Computed values

We ran OFR2 on Mo3 Ta3 W2 (space group Immm) and found that its near-Fermi-level density of states (DOS, window half-width ≈ 0.2 eV) is 0.472 states/eV per atom.